Computed values

DFT (PBEsol) gives CuMg7Si4 in Cm, no. 8 (intermediate pair configuration) a density of electronic states g(E) within roughly 0.4 eV on either side of the Fermi level of 0.293 states/eV per atom.

optPBE-vdW predicts that Mg6Pd5Sn in Immm has a density of electronic states g(E) within roughly 0.4 eV on either side of the Fermi level of 0.334 states/eV per atom.

HSE06 hybrid DFT predicts that Ge_As in AsPt8Sc2 in P4/mmm, no. 123 (1 in every 4 substituted) has a density of electronic states g(E) within roughly 0.4 eV on either side of the Fermi level of 0.321 states/eV per atom.

r2SCAN+SOC gives Ge2Si7Sn7 in P2, no. 3 a density of electronic states g(E) within roughly 0.4 eV on either side of the Fermi level of 0.036 states/eV per atom.

HSE06 hybrid DFT predicts that V_Al^× (site 1 of 3) in Al4NiPt3Sr2 in P-4m2, no. 115 (supercell of 30 atoms) has a density of electronic states g(E) within roughly 0.4 eV on either side of the Fermi level of 0.389 states/eV per atom.

DFT (PBEsol) gives AuNi2Pt2Sc in Imm2, no. 44 a density of electronic states g(E) within roughly 0.4 eV on either side of the Fermi level of 0.853 states/eV per atom.

v2-sregTM predicts that MgNSc3 in P1, no. 1 has a density of electronic states g(E) within roughly 0.4 eV on either side of the Fermi level of 0.938 states/eV per atom.

TASK gives Y2Al3S6 in C2 a density of electronic states g(E) within roughly 0.4 eV on either side of the Fermi level of 0.278 states/eV per atom.